Simulation summary

crystal  case  functional  remark  result
a free-standing (011) film of 8 cation layers cut from antipolar orthorhombic (Pbca) HfO2  indexed on a 10.0 × 5.2 × 5.0 Å cell, with 3 H2O taken up on each face per 72 Å² cell  r2SCAN+rVV10  the same calculation in HSE06 missed its lab check; sensitive to the arrangement of H; the k-mesh can miss a band edge  ionisation energy (from the bulk band edge, mean of both faces) 6.89 eV
free-standing (101) slab of polar orthorhombic (Pca21) Hf0.5Zr0.5O2 with 8 cation layers  polar c axis, alternating Hf and Zr planes, 1×2 supercell, 3 OH⁻ adsorbed on the positive surface and 3 H⁺ on the negative surface per 74 Å² cell  r2SCAN+rVV10  not checked against measurements; sensitive to the arrangement of H; the k-mesh can miss a band edge  ionisation energy (polarization's positive face) 6.19 eV; ionisation energy (polarization's negative face) 5.17 eV; electron affinity (polarization's positive face) 2.60 eV; electron affinity (polarization's negative face) 1.58 eV; theoretical band gap (counting any surface states) 3.59 eV